Calculated properties

According to r2SCAN+rVV10//rev-vdW-DF2, HCOOH on the (111) surface of rhodium precovered with 6.0 CO species per nm² (supercell area of 1.01 nm²) (remark: the same calculation in rev-vdW-DF2 missed its lab check on clean surfaces; the slab's lower magnetic state isn't used) has an energy of adsorption (negative = exothermic) of -1.22 eV.
According to rev-vdW-DF2//r2SCAN+rVV10, the reaction Mo(CO)6 → Mo(CO)5* + CO on a-Ta2O5 with a surface OH coverage of 4.7 per nm² (surface cell area 1.27 nm²) (remark: r2SCAN+rVV10 missed its lab check on barriers; one patch of a glass that a learned potential made; the slab has a lower form) has a transition-state energy relative to the adsorbed state of 1.27 eV and a saddle-point energy relative to the isolated reactants of 0.66 eV.
At the ωB97M-V//ωB97X-D3(BJ) level, the gas-phase dissociative electron attachment e⁻ + Ga(OMe)2 → Ga(OMe) + OCH3⁻ (remark: not checked against measurements) shows a thermodynamic energy threshold E_thr at 0 K of -0.07 eV.
According to optB88-vdW//rev-vdW-DF2, the elementary step CH3O* + * → CH3* + O* on TaSi2(10-12) with Si termination (remark: the same calculation in rev-vdW-DF2 missed its lab check; a structure isn't fully relaxed; the surface itself rearranges) has a transition-state energy relative to the adsorbed reactant of 1.17 eV.
At the HSE06 on r2SCAN geometries level, an O atom (bonded to 3 In and 1 Ga; 3.23 Å from the defect) at an O vacancy (charge 0; the missing O was bonded to 3 In and 1 Zn; nearest metals In at 1.9 Å, In at 2.0 Å, In at 2.4 Å, Zn at 2.7 Å and Ga at 3.6 Å) in a-InGaZnO (In:Ga:Zn = 4:1:1) (remark: such values missed their lab check; a learned potential made the glass; it may ionize in a larger cell) shows a C_Q(¹⁷O) of -2.13 MHz.
At the r2SCAN+rVV10 level, the etch step (*Si)3SiH + H2O2(g) → (*Si)3Si(OH) + H2O(g) (H2O2 replacing H) on Si(111) with one H bonded to every outermost Si atom (1.15 nm² supercell) (remark: not checked against measurements) shows a ΔE_rxn (separated reactants → separated products) of -4.24 eV.
At the LAK + Boltzmann transport with a constant mean free path level, LiCaPb (P-6m2) (r2SCAN structure) (remark: not checked against measurements) shows a relative resistivity change in a transverse magnetic field (orbital effect, averaged over three axes, B times mean free path of 100 T nm) of 1.4 %, a relative resistivity change in a transverse magnetic field (orbital effect, averaged over three axes, B times mean free path of 1000 T nm) of 38 %, an orbital Δρ_∥/ρ_0 averaged over three axes at Bℓ = 100 T·nm of 0.27 % and an orbital Δρ_∥/ρ_0 averaged over three axes at Bℓ = 1000 T·nm of 3.0 %.
According to DFT (r2SCAN), self-trapped holes (peroxide, charge state +2) in amorphous In-Zn-O (In:Zn = 1:3) (within a few Å of an O site at the valence band maximum, originally coordinated to four Zn atoms at 1.93, 1.96, 1.97 and 2.01 Å) (remark: a learned potential made the glass; not checked against measurements, and a related check on crystals missed; one site in one model; the holes would rather be in the valence band) has a (2+/0) charge transition level below the CBM of 1.23 eV and a (2+/0) charge transition level above the VBM of -0.36 eV.
According to ωB97M-V/SMD//B3LYP-D4, GaF2(H2O)-OGa(OH)2(H2O) (solvent: water) (before any attack on the bond shown by the dash, its lowest tautomer has a proton moved) has a WBI of the Ga–O bond to the leaving group of 0.49, a net atomic charge of the gallium centre from intrinsic atomic orbitals of 1.52 e, an intrinsic atomic orbital (IAO) charge of the departing oxygen of -0.82 e, a HOMO energy of -11.166 eV and a lowest virtual orbital energy ε_L (possibly a diffuse state) of 0.209 eV.
According to r2SCAN+rVV10, a surface O atom (bonded to H and 2 Al, and to Mo of the adsorbate; level with the adsorbate-free surface's top heavy atom) beside the adsorbed product of the step O-H* + O-MoF5* → (O)2MoF4* + HF (earlier: MoF6 binds at O-H and loses F as HF) on α-Al2O3 (0001) (hydroxylated, bridging OH: 15.3 nm⁻²) (surface coverage 0.73 nm⁻²) (remark: the product may have lower forms) has a d(O–H) of 0.96 Å, an O-Al bond length (min) of 1.84 Å, a maximum O–Al bond length of 1.98 Å and a surface–adsorbate O–Mo bond length of 2.32 Å.
According to r2SCAN+rVV10, the reaction ZrH3* + F* + H2(g) → ZrH4* + HF(g) at a top Zr atom (originally bonded to 6 F) on (100) crystal plane of beta-phase ZrF4, as a surface (1.54 nm² supercell) (remark: not checked against measurements) has a reaction energy of the ligand's uptake of 2.23 eV.
At the HSE06 on r2SCAN geometries level, an O atom (bonded to 2 In, 1 Ga and 1 Zn at 1.91 to 2.32 Å) in a-InGaZnO (In:Ga:Zn = 1:1:2) (non-defective cell, melt-quench realization 1) (remark: such values missed their lab check; a learned potential made the glass) shows a C_Q(¹⁷O) of -1.92 MHz.
According to r2SCAN+rVV10 with HSE06 band edges, interstitial Ar in zinc-blende InAs (F-43m) (in the growth that favours it most, with chemical potentials relative to the elements of 0 eV for Ar) (remark: a lower state may be missing; not checked against measurements) has a formation energy E_f of the defect with charge 0 for a Fermi level at the top of the valence band of 3.03 eV and a defect formation energy at mid-gap of 3.03 eV.
At the r2SCAN-D4//ωB97X-D3(BJ) level, the gas-phase dissociative electron attachment e⁻ + TeMeBr → TeBr⁻ + CH3 (remark: not checked against measurements) shows a thermodynamic energy threshold E_thr at 0 K of -0.26 eV.
At the ωB97X-D3(BJ) level, gaseous NiHF (name: fluorohydridonickel) shows a Ni–H interatomic distance of 1.522 Å, a Ni–F interatomic distance of 1.755 Å and a F-Ni-H bond angle of 154 °.
According to ωB97M-V/SMD//B3LYP-D4, the first intermediate in the aqueous cleavage of the Si-Si bond of Si(SiH3)(OH)2-SiH3 (a cluster model of silicon) by NH3 (3 further explicit waters, etchant at 1 mol/L, associative path; at this point: adduct) has a Wiberg bond index of the Si–Si bond to the leaving group of 0.93, a net atomic charge of the silicon centre from intrinsic atomic orbitals of 1.03 e, an intrinsic atomic orbital (IAO) charge of the departing silicon of 0.32 e and a bond order (Wiberg) of the new Si–N linkage of 0.30.